## MgHg3Se2Te2 [Cmm2], neutral Te-on-Se antisite, 32-atom cell, from the pure elements
MS-PBEl results
ΔEf: 0.13 eV